{"compound": "titanium monosilicide", "space_group": "No. 62", "system": "freestanding NW (wire axis ∥ [100], D = 0.42 nm), 6 atoms per repeat, as Ti3Si3", "method": "PBEsol on rescaled r2SCAN geometries", "remark": "partly reconstructed from the ideal cut", "maximum atomic magnetic moment [μB]": 0.76, "algebraically smallest magnetic moment on any atom (largest moment defined as positive) [μB]": -0.04, "net magnetic moment per 6-atom cell (sum of atomic moments) [μB]": 1.65}
{"compound": "ionizing collision of an electron with a free RhOBr2 molecule producing RhBr2 + O⁺ + 2e", "method": "r2SCAN-D4//ωB97X-D3(BJ)", "remark": "not checked against measurements", "thermochemical onset at 0 K [eV]": 17.82}
{"compound": "Ta(NMe2)5 adsorbed on β-Si3N4(0001) with 6.0 F and 6.0 NH per nm²", "system": "coverage 0.67 per nm², intact", "method": "r2SCAN+rVV10", "surface distortion energy [eV]": 0.01, "adsorbate deformation energy [eV]": 0.04, "interaction energy of the deformed adsorbate and surface [eV]": -0.78, "nonlocal dispersion contribution to the adsorption energy [eV]": -0.61}
{"compound": "dissociative (e,2e) ionization of gas-phase Al(SiH3)Cl to SiH3⁺ and neutral AlCl", "method": "B2GP-PLYP-D3(BJ)//ωB97X-D3(BJ)", "remark": "not checked against measurements", "thermochemical onset at 0 K [eV]": 9.05}
{"compound": "wurtzite Al0.67Sc0.33N(0001) film sandwiched between two W(110) electrodes under short-circuit boundary conditions", "system": "8 cation planes thick, ordered alloy with zigzag chains of the rarer cation, bcc W strained to fit the film, abrupt single-domain model, planes counted from the interface that the polarization points away from", "method": "r2SCAN+rVV10", "remark": "not checked against measurements", "polar cation–anion offset (out of plane, cation plane no. 7) [angstrom]": 0.52, "polar cation–anion offset (out of plane, cation plane no. 8) [angstrom]": 0.55}
{"compound": "α-quartz SiO2", "space_group": "P3221", "system": "Sn on Si's site, charge -1, spin 1/2, about C1 symmetry, nucleus: Sn with 4 O at 1.98 to 2.07 Å, part of the defect and with the most spin", "method": "PBEsol on HSE06 geometries", "remark": "a lower, rearranged state exists; the isotropic part lacks core polarization", "a_iso(¹¹⁹Sn) [MHz]": -14064, "axial hyperfine parameter b(¹¹⁹Sn) in A∥ = a + 2b [MHz]": -139}
{"compound": "amorphous In-Ga-Zn oxide (In:Ga:Zn = 3:1:1)", "system": "O atom (bonded to 3 In at 2.09 to 2.15 Å), defect-free, quenched sample 3", "method": "HSE06 on r2SCAN geometries", "remark": "such values missed their lab check; a learned potential made the glass", "C_Q(¹⁷O) [MHz]": 4.21}
{"compound": "gaseous Zr(SiH3)4⁺", "system": "doublet, rearranged, cation of: tetrakis(silyl)zirconium", "method": "ωB97X-D3(BJ)", "Zr partial atomic charge (Hirshfeld) [e]": 0.44, "Hirshfeld spin density on Zr": 0.72}
{"compound": "HfNiGa", "space_group": "No. 189", "system": "r2SCAN structure", "method": "PBEsol", "(ρ₀λ)_a, constant mean free path [×10⁻¹⁶ Ω m²]": 256, "c-axis ρ₀λ figure of merit in the constant-mean-free-path approximation [×10⁻¹⁶ Ω m²]": 8.92, "ρ×λ figure of merit (constant mean free path, from the isotropic average of the conductivity tensor) [×10⁻¹⁶ Ω m²]": 25.0}
{"compound": "O at the coincidence interface of Cu(111) with Ti-terminated TiN(111)", "system": "one solute atom per 0.66 nm², matched at 4:3 surface cells, rotated by 30°, TiN strained by -2.4% and -2.4%", "method": "PBEsol", "remark": "the same calculation in r2SCAN missed its lab check; an idealized interface, with no sites tried inside the TiN; the conductor would break within itself first", "free-surface minus interface segregation energy per solute atom (Rice-Wang, negative = embrittling), with the solute on the TiN fracture surface [eV]": -2.71}
{"compound": "amorphous In-Ga oxide (In:Ga = 3:1)", "system": "O atom (bonded to 3 In; 3.54 Å from the defect) at an O vacancy (charge 0; the missing O was bonded to 3 In and 1 Ga; nearest metals Ga at 1.6 Å, In at 1.9 Å, In at 2.4 Å, In at 2.5 Å and In at 3.7 Å)", "method": "r2SCAN", "remark": "such values missed their lab check; a learned potential made the glass", "C_Q(¹⁷O) [MHz]": 5.71, "EFG asymmetry parameter η": 0.45}
{"compound": "gas-phase silylation Ru(EtCp)(dmpd) + SiH4 → Ru(SiH3)(dmpd) + EtCpH", "system": "EtCpH: 1-ethylcyclopentadiene, dmpd: 2,4-dimethylpentadienyl", "method": "ωB97M-V//ωB97X-D3(BJ)", "remark": "not checked against measurements", "298 K reaction enthalpy [kJ mol⁻¹]": 269.8, "ΔG_rxn (100 °C, 1 bar) [kJ mol⁻¹]": 244.3, "ΔG_rxn (200 °C, 1 bar) [kJ mol⁻¹]": 237.6, "ΔG_rxn (300 °C, 1 bar) [kJ mol⁻¹]": 230.9, "ΔG_rxn (400 °C, 1 bar) [kJ mol⁻¹]": 224.2}
{"compound": "rutile-structured TiO2", "system": "(001) film strained 25% of the way to the lattice of RhO2, space group P42/mnm", "method": "r2SCAN+rVV10", "remark": "not checked against measurements", "average Ti bond length [angstrom]": 1.950, "smallest nearest-neighbor distance around Ti [angstrom]": 1.946, "effective coordination number of Ti": 6, "largest Ti displacement magnitude u_max from ideal positions [angstrom]": 0.00, "largest O displacement magnitude u_max from ideal positions [angstrom]": 0.01}
{"compound": "gas-phase reaction CoCp(CO)(PH3) → CoCp(PH3) + CO", "method": "PBE0-D3(BJ)", "remark": "this method missed its lab check", "bond dissociation enthalpy (BDE) at 298 K [kJ mol⁻¹]": 132.0, "ΔS of reaction at T = 298 K and p = 1 bar [J/(mol K)]": 172}
{"compound": "niobium tin carbide MAX phase", "method": "PBEsol", "remark": "not checked against measurements", "total Fermi surface area, summed over both spins [Å⁻²]": 27.6, "v_F (Fermi-surface average) [×10⁵ m/s]": 6.93, "Fermi-level DOS per atom [states/(eV atom)]": 0.422}
{"compound": "diamond-cubic Ge", "space_group": "Fd-3m", "system": "As on Ge's site next to As on Ge's site, at the measured lattice, charge 0, atom: As with 3 Ge at 2.42 Å, part of the defect", "method": "HSE06 ΔSCF on r2SCAN geometries", "remark": "such values missed their lab check; one k-point can split like atoms by about 0.3 eV", "As 3d core-level binding energy shift relative to substitutional As on the Ge site in charge state +1 [eV]": -1.26}
{"compound": "a-HfO2 terminated by OH at an areal density of 6.7 nm⁻²", "system": "band of the bend of OH bonded to two Hf (the highest in wavenumber of 5 such; one mode per cell), 1.2 nm² cell", "method": "PBEsol", "remark": "not checked against measurements; one small patch, and a learned potential made the glass", "per-cell infrared absorption intensity for light polarized normal to the surface [km/mol]": 2.3}
{"compound": "RhAl", "space_group": "Pm-3m", "system": "randomly placed Rh atoms on Al sites, 11.8 per 100 lattice sites, or 24% of the Al sites", "method": "PBEsol", "remark": "a cell changed shape, which a film might not allow", "typical spacing from one aluminum atom to the closest other aluminum atom [angstrom]": 2.92, "typical distance d(Al–Rh) to the closest Rh atom [angstrom]": 2.51, "typical spacing from one rhodium atom to the closest other rhodium atom [angstrom]": 2.63}
{"compound": "fcc Rh(100) under a thin melt-quenched SiOCH layer", "system": "layer of 47 atoms per nm², mean of 2 samples, 116 Å² surface cell", "method": "r2SCAN + Boltzmann transport", "remark": "this method missed its lab check; a learned potential made the layer", "diffusivity of surface scattering, 1 - p (0 if perfectly specular)": 0.772, "thickness-normalized surface resistivity contribution, Δρ·t per surface, thick film [μΩ cm nm]": 5.14}
{"compound": "wurtzite Al0.67Sc0.33N with La on 16.7% of the cation sites", "system": "stress-free, one quasi-random Al24Sc16La8N48 cell", "method": "r2SCAN", "longitudinal bulk acoustic wave velocity along the c axis, open circuit [km s⁻¹]": 7.39}
{"compound": "P21/c monoclinic phase of Hf0.5Zr0.5O2 with La dopants at 6.25% of cation sites and charge-neutralizing O vacancies at 1.56% of sites", "system": "clamped to the polar phase's (001) plane at 0% biaxial strain, in its own lowest orientation, one quasi-random Hf15Zr15La2O63 cell", "method": "r2SCAN", "remark": "not checked against measurements", "minimum pseudocubic lattice parameter [angstrom]": 5.078, "median of the three pseudocubic lattice parameters [angstrom]": 5.298, "length of the longest pseudocubic cell edge [angstrom]": 5.310}
{"compound": "Si(100)-(2×1):H with one H per dimer atom", "system": "etch step (*Si)2(*SiH)SiF + HF(g) + H2O(g) → (*Si)2SiF2 + *SiH2 + H2O(g) (HF breaking the Si-Si dimer bond, with H2O as the proton's relay; biaxially strained by +2%), 1.23 nm² cell", "method": "r2SCAN+rVV10", "remark": "this method missed its lab check on barriers; a higher saddle may lie on the way; the saddle covers only part of the step", "activation energy E_a with respect to the adsorbed reactant state [eV]": 0.95, "ΔE‡ measured from the separated reactants [eV]": 0.10, "activation energy of the reverse reaction starting from the adsorbed products [eV]": 2.00}
{"compound": "underdense amorphous InGaZnO4 of density 5.53 g/cm³", "system": "O atom (bonded to 1 In and 2 Zn; 3.01 Å from the defect) at interstitial H (charge -1; as H on metal; nearest metals Zn at 1.6 Å, In at 2.0 Å, Zn at 3.2 Å, Zn at 3.3 Å and In at 3.7 Å)", "method": "r2SCAN", "remark": "not checked against measurements; a learned potential made the glass; usually not the lowest form at this charge; without the cell's charged background, about 0.2 eV higher per unit of positive charge; with the core hole its sign may differ", "O 1s binding energy shift without final-state effects, relative to the O average in the defect-free film [eV]": -0.50, "O 1s binding energy shift without final-state effects, relative to the same atom in the absence of the defect [eV]": -0.20}
{"compound": "reaction CrO2Br(g) + e⁻ → CrOBr⁺(g) + O(g) + 2e⁻", "method": "PBE0-D3(BJ)//ωB97X-D3(BJ)", "remark": "not checked against measurements; a ground state's spin is unsure", "thermochemical onset at 0 K [eV]": 13.36}
{"compound": "iridium", "space_group": "No. 225", "system": "N_i-O_Ir defect pair (O off-center), 108-site supercell, 3.11 Å apart, sharing no host neighbours, N beside 4 Ir, O beside 3 Ir", "method": "r2SCAN", "V_rel(pair) − ΣV_rel(isolated defects) [Å³]": 0.3, "greatest distance moved by a host atom [angstrom]": 0.26, "net Bader charge of nitrogen [e]": -0.86, "shortest nitrogen-iridium distance [angstrom]": 1.90, "net Bader charge of oxygen [e]": -0.80, "shortest oxygen-iridium distance [angstrom]": 2.00}
{"compound": "In2O3 in the amorphous phase", "system": "O atom (bonded to 4 In; 2.76 Å from the defect) at an O vacancy holding one H (charge +1; as H on metal; the missing O was bonded to 3 In; nearest metals In at 2.0 Å, In at 2.2 Å, In at 2.5 Å, In at 3.2 Å and In at 3.7 Å)", "method": "r2SCAN", "remark": "such values missed their lab check; a learned potential made the glass", "C_Q(¹⁷O) [MHz]": -3.40, "EFG asymmetry parameter η": 0.58}
{"compound": "clean Si(001)-2×1, with one As atom just under the site", "system": "reaction PH3(g) → PH2* + H* (dissociative adsorption) at the two atoms of one dimer (bare Si and bare Si), 2.36 nm² cell", "method": "HSE06-D3(BJ)//r2SCAN+rVV10", "remark": "not checked against measurements; its electronic state is in doubt", "adsorption energy before reaction, E(adsorbed) − E(separated) [eV]": -1.36, "energy change on going from the separated reactants to the product [eV]": -2.19}
{"compound": "4H-carborundum", "system": "complex of As on the Si site and a C vacancy defect (AsSi–VC), on the hexagonal site of Si and the quasi-cubic site of C, net spin 0 μB at charge +3 and 1 μB at charge +2", "method": "DD-r2SCAN", "remark": "the pair isn't bound at some charges", "mass-weighted displacement ΔQ between charge states +3 and +2 [amu^½ Å]": 1.87, "largest atom displacement on changing charge state, +3/+2 [angstrom]": 0.20}
{"compound": "Al(CH3)3Cl* → Al(CH3)2Cl* + CH3* on Mo(111)", "method": "harmonic transition-state theory on RPBE//rev-vdW-DF2", "log10 k_fwd (s⁻¹) at 200 °C": 12.5, "log10 k_fwd (s⁻¹) at 300 °C": 12.6, "log10 k_fwd (s⁻¹) at 400 °C": 12.6, "log10 of the site-normalized backward rate constant in s⁻¹ at unit coverages, 300 °C": 0.9}
{"compound": "β-ZrF4(100)", "system": "reaction ZrBr* + 3 F* → Zr vacancy + ZrF3Br(g) at a top Zr atom (originally bonded to 6 F), 1.54 nm² cell", "method": "RPBE//r2SCAN+rVV10", "remark": "not checked against measurements", "etch product desorption energy [eV]": 0.46}
{"compound": "polar orthorhombic (Pca21) ZrO2 with Pr on 6.25% of the cation sites and compensating vacancies on 1.56% of the O sites", "system": "stress-free, one quasi-random Zr30Pr2O63 cell", "method": "r2SCAN", "remark": "not checked against measurements", "bulk modulus (Voigt–Reuss–Hill average) [GPa]": 191, "shear modulus (Voigt–Reuss–Hill average) [GPa]": 95}
{"compound": "monoclinic zirconium(IV) oxide", "system": "La on the Zr site (LaZr), charge 0, spin 1/2, about C1 symmetry, nucleus: Zr with 7 O at 2.04 to 2.26 Å, 3.18 Å from the atom with the most spin", "method": "r2SCAN on HSE06 geometries", "remark": "a lower, rearranged state exists; the isotropic part lacks core polarization; in a test radical the isotropic part was over 25% off the all-electron value", "⁹¹Zr anisotropic hyperfine coupling constant b (A∥ = a + 2b) [MHz]": 0.18}